DFT results

Formula & System & Functional & Remark & log10(uptake rate on H-terminated Si / uptake rate on SiO$_2$) at 250 °C \\
\hline
dimerized Si(100) (2×1) with one Si-H bond on every dimer atom vs. a-SiO$_2$ with [OH] = 4.1 nm⁻² & initial uptake of MoCl5 after the inhibitor (dimethylamino)trimethylsilane (100 Pa; a layer with a one-molecule gap in each cell wherever it stays), p$_{precursor}$ = 10 Pa & transition-state theory on optB88-vdW//r2SCAN+rVV10 (no better than guessing on published processes) & r2SCAN+rVV10 missed its lab check on sticking probabilities; first steps on ideal surfaces, not a film's selectivity; one patch of a glass that a learned potential made; the slab has a lower form; this approach missed its lab check on selectivity & 1.5 \\